Simulation summary

Crystal; Space group; System; Method; Remark; Result
a-InGaZnO4 model prepared by cooling at 3 K/ps; -; "In atom (neighbours O at 2.09, 2.20, 2.25, 2.28 and 2.28 Å; nearest metal Ga at 3.07 Å; 2.06 Å from the defect) with the most spin in its sphere at an O vacancy (charge +1; the missing O was bonded to 3 In and 1 Zn; nearest metals In at 2.1 Å, Zn at 2.2 Å, In at 2.6 Å, In at 3.1 Å and In at 3.3 Å)"; LAK on r²SCAN geometries; "a learned potential made the glass; it may ionize in a larger cell; this form is never the stable one in HSE06"; "s-orbital spin population in the atom's PAW sphere 0.093 electrons; np↑ − np↓ within the atomic PAW sphere 0.039 electrons; atomic d spin population ρd within the PAW radius 0.001 electrons"
Pca2₁ HfO2 with 6.25% Al on cation sites, compensated by vacancies on 1.56% of O sites; -; Hf30Al2O63 SQS supercell, one configuration, matched to the polar phase's (001) plane at +1% biaxial strain, own lowest-energy orientation; r²SCAN; not checked against measurements; "min(apc, bpc, cpc) 4.990 Å; middle pseudocubic lattice parameter 5.060 Å; longest pseudocubic lattice constant 5.296 Å"
SiO2 with an amorphous structure; -; one Xe atom, lowest-energy solute site in one amorphous cell, centred 3.23 Å from the nearest atom of the solute-free host, minimum solute–host separation r(Xe–O) = 3.31 Å; rev-vdW-DF2 on r²SCAN+rVV10 geometries; "not checked against measurements; a learned potential made the glass"; solution energy E_sol (gas-phase reference, negative = bound) -0.22 eV
3-atom Mo cluster on hydroxylated α-Al2O3(0001), with 15.3 bridging OH per nm²; -; before reaction with the surface; rev-vdW-DF2; "the same calculation in r2SCAN+rVV10 missed its lab check; the flat form isn't level"; energy of the heaped or upright form less the flat-lying form -0.05 eV
rocksalt MgO/BeO (001) superlattice; -; space group P21, fully relaxed cell, 5/1 cation-plane repeat; r²SCAN+rVV10; "not checked against measurements; functionals give different space groups"; "mean bond distance around Mg 2.088 Å; shortest bond distance involving magnesium 1.988 Å; effective CN of Mg atoms 5.9; maximum displacement d_max of Mg from its ideal site 0.13 Å; mean bond distance around Be 1.592 Å; shortest bond distance involving beryllium 1.557 Å"
tetragonal Mo2B; I4/mcm; at the r2SCAN equilibrium geometry; LAK + Boltzmann transport with a constant mean free path; "not checked against measurements; the lattice has imaginary phonons at 295 K in one or more functionals"; "orbital contribution to the transverse MR ratio (3-axis avg., B·λ = 100 T·nm) 2.2 %; orbital contribution to the transverse MR ratio (3-axis avg., B·λ = 1000 T·nm) 48 %; orbital Δρ/ρ (B ∥ I, three-axis average, Bℓ = 100 T nm) 1.0 %; orbital Δρ/ρ (B ∥ I, three-axis average, Bℓ = 1000 T nm) 16 %"
gas-phase reaction e + SOF3 → SF3 + O⁺ + 2e; -; -; PBE0-D3(BJ)//ωB97X-D3(BJ); not checked against measurements; Eth (thermochemical, 0 K) 17.84 eV
an N vacancy near the interface of pseudomorphic Al0.25Ga0.75N on GaN(0001); -; 4.1 Å into the Al0.25Ga0.75N from interface 2, the N face, (000-1), of GaN against Al0.25Ga0.75N, at a site bonded to 1 Al + 3 Ga; r²SCAN; "one site in one model; one charge is only metastable; the same calculation in HSE06 missed its lab check"; "E(+3/+2) − EV, with EV of GaN -0.13 eV; E(+3/+1) − EV, with EV of GaN -0.14 eV; E(+2/+1) − EV, with EV of GaN -0.15 eV; E(+1/0) − EV, with EV of GaN 2.43 eV; E(0/-1) − EV, with EV of GaN 2.71 eV"
a-HfO2 with a surface OH coverage of 6.7 per nm²; -; "reaction O-H* + Hf(NMe2)4 → O-Hf(NMe2)3* + HNMe2 (Hf(NMe2)4 = tetrakis(dimethylamido)hafnium) at a full inhibitor layer of ethanethiol (bound by EtSH + OH* → C2H5S* + H2O; 3.3 per nm²), less one molecule per cell,, 1.19 nm² surface unit cell"; HSE06-D3(BJ)//r²SCAN+rVV10; "not checked against measurements; one patch of a glass that a learned potential made; the separated products may be too high"; energy of the separated products relative to the separated reactants -1.59 eV
the reaction HN(CH3)2* → CH3NHCH2* + H* on Mo(110); -; -; harmonic transition-state theory on RPBE//rev-vdW-DF2; -; "200 °C forward rate constant, log10(k/s⁻¹) 5.7; 300 °C forward rate constant, log10(k/s⁻¹) 6.9; 400 °C forward rate constant, log10(k/s⁻¹) 7.7; log10 of the reverse rate coefficient in s⁻¹ per surface site at 300 °C, for unit coverages of the reacting species 2.6; log10 of the reactive uptake coefficient per gas-surface collision at T = 300 °C -6.4"
CaAg2; Imma; r2SCAN structure, axes a < b < c; r²SCAN; -; "specific Sharvin conductance, (001) plane 0.478 ×10¹⁵ S/m²; specific Sharvin conductance, (100) plane 0.547 ×10¹⁵ S/m²; specific Sharvin conductance, (010) plane 0.414 ×10¹⁵ S/m²; specific Sharvin conductance, (110) plane 0.542 ×10¹⁵ S/m²; specific Sharvin conductance, (101) plane 0.541 ×10¹⁵ S/m²; specific Sharvin conductance, (011) plane 0.444 ×10¹⁵ S/m²"
adsorbate-free (111) surface of CoSi2 with Si/Co/Si as its top three atomic layers; -; N atom (bonded to 2 H, and to Si and Co of the surface) of intact adsorbed NH2, adsorbed at an areal density of 0.91/nm²; PBEsol ΔSCF on r²SCAN+rVV10 geometries; its lab check passed, but had no case like this; EB(N 1s) (EF = 0, calibrated to one experimental line) 398.83 eV